{"compound": "Ta2C", "space_group": "P-3m1, no. 164", "system": "interstitial Cl atom (Cl(i)), host C forced off its site and replaced there by Cl, exposed to 1 bar HCl + 1 bar H2, compound formation suppressed", "method": "r2SCAN meta-GGA", "remark": "not checked against measurements; the lowest interstitial has a host atom off its site, which may take a high barrier to reach; in the undisturbed crystal it would dissolve less, bind to vacancies more strongly and perhaps move faster", "log10 of the solubility in Cl atoms per host atom (100 °C)": -81.4, "log10 of the solubility in Cl atoms per host atom (400 °C)": -47.2, "log10 of the solubility in Cl atoms per host atom (800 °C)": -31.3}
{"compound": "Ag", "space_group": "Fm-3m, no. 225", "system": "Cl–vacancy complex, vacancies in thermal equilibrium, Cl2 partial pressure of 1 bar, neglecting compound formation", "method": "r²SCAN+rVV10 on rescaled r²SCAN geometries", "remark": "not checked against measurements; beyond the dilute limit, so only a formal value", "log10 of the solubility in Cl atoms per host atom (100 °C)": -1.9}
{"compound": "W", "space_group": "Pm-3n, no. 223", "system": "interstitial Cl atom (Cl(i)), Cl2 partial pressure of 1 bar, provided no compound precipitates", "method": "r2SCAN meta-GGA", "remark": "not checked against measurements", "log10 of the solubility in Cl atoms per host atom (100 °C)": -91.5, "log10 of the solubility in Cl atoms per host atom (400 °C)": -53.0, "log10 of the solubility in Cl atoms per host atom (800 °C)": -35.2}
{"compound": "TiB2", "space_group": "P6/mmm, no. 191", "system": "interstitial Cl atom (Cl(i)), p(HCl) = p(H2) = 1 bar, assuming no compound formation", "method": "r2SCAN meta-GGA", "remark": "not checked against measurements", "log10 of the solubility in Cl atoms per host atom (100 °C)": -181.9, "log10 of the solubility in Cl atoms per host atom (400 °C)": -103.4, "log10 of the solubility in Cl atoms per host atom (800 °C)": -66.9}
{"compound": "Ti", "space_group": "P6_3/mmc, no. 194", "system": "Cl–vacancy complex, vacancies in thermal equilibrium, HCl and H2 partial pressures of 1 bar each, neglecting compound formation", "method": "r²SCAN+rVV10 on rescaled r²SCAN geometries", "remark": "not checked against measurements", "log10 of the solubility in Cl atoms per host atom (100 °C)": -23.1, "log10 of the solubility in Cl atoms per host atom (400 °C)": -14.7, "log10 of the solubility in Cl atoms per host atom (800 °C)": -10.7}
{"compound": "CoSi", "space_group": "P2_13, no. 198", "system": "interstitial Cl atom (Cl(i)), Cl2 partial pressure of 1 bar, provided no compound precipitates", "method": "RPBE on rescaled r²SCAN geometries", "remark": "not checked against measurements; the small cell strains the interstitial, raising its energy", "log10 of the solubility in Cl atoms per host atom (100 °C)": -119.1, "log10 of the solubility in Cl atoms per host atom (400 °C)": -68.2, "log10 of the solubility in Cl atoms per host atom (800 °C)": -44.6}